Compound; Symmetry; Case; Method; Remark; Calculated minimum vertical band gap [eV]
Ag2HgGeSe4; Pmn21; -; r²SCAN; doubtful: the gap is so narrow that the bands may be crossed or inverted; 0.017
RbLiSe; P4/nmm; -; GW (G₀W₀@LDA); -; 3.782
Ga₄Al₃InAs₆Bi₂; Cm; -; HSE; -; 0.500
LaTaO4; Pbca; -; B3LYP; -; 4.293
ZrSiO₄ (zirconium silicate); I4₁/amd; -; HLE17; -; 5.048
Na₂Li₂TiS₂O₂; C2/m; external pressure of 16 GPa; r²SCAN; -; 0.271
KVCl₆; F4̄3m; uniaxially strained by -1% along [111]; RS-DDH; -; 2.752
Sn₂SeSO₁₀; C2; external pressure of 4.5 GPa; HSE; -; 4.545